Calculated properties

## Y3Zn2CdIn6 (C2/m)
TM results
remark: doubtful: it includes the strain energy of another functional's geometry
energy of mixing ΔE_mix (reference states: YZnIn2 and YCdIn2, both in space group P4/mmm): 3.414 meV per atom

## copper sulfate (I-4)
DFT-PBEsol results
remark: doubtful: the cells may be in different spin or electronic states, so their differences needn't come from the stated change
lowest q = 0 optical phonon frequency ν_opt (minus sign if imaginary): 116.3 cm-1

## Ti3VAl2C2 (P3m1)
MACE-MPA-0 (machine-learned potential) results
lowest q = 0 optical phonon frequency ν_opt (minus sign if imaginary): 96.04 cm-1

## Ta3VNb2Ru2 (Fmmm)
DFT (LDA) results
remark: doubtful: it includes the strain energy of another functional's geometry
formation enthalpy: -0.23 eV per atom

## Mg3BN3 (P63/m)
DFT-r2SCAN results
lowest q = 0 optical phonon frequency ν_opt (minus sign if imaginary): 234.5 cm-1
average high-frequency dielectric constant: 4.761
directionally averaged long-wavelength refractive index: 2.182
birefringence Δn (ne − no): -0.241

## ScZrP2 (P4/mmm)
DFT-HSE06 results
bulk modulus: 128 GPa

## Ta3WCo2 (Fmm2), -0.75% biaxial strain parallel to (001)
PBEsol+DMFT results
largest persistent d-electron local moment in the paramagnet: 0.068 Bohr magnetons
maximum instantaneous local moment of a d shell: 1.439 Bohr magnetons
quasiparticle mass enhancement: 1.075

## CsRb2At3 (P-3m1)
HSE06+BSE results
index of refraction at 589 nm (excitons included): 2.054

## Sc4Zn3Ga (R-3m)
optPBE-vdW results
V/N: 18.9 A^3/atom

## MoSn2S6 (R-3)
rVV10 results
lattice constant a: 6.490 Å
cell length c: 16.55 Å
mass density: 4.337 g cm⁻³
mean nearest-neighbour distance: 2.492 Å

## Sc2SnAs (R-3m)
DFT-r2SCAN results
formation enthalpy: -1.10 eV per atom

## ordered Al0.5Ga0.5PO4 (C2)
r2SCAN+D3(BJ)-ATM results
Γ-point frequency of the computational cell's topmost phonon branch: 1202 cm-1
energy of mixing ΔE_mix (reference states: GaPO4 and AlPO4, both in space group C2221): 0.056 meV per atom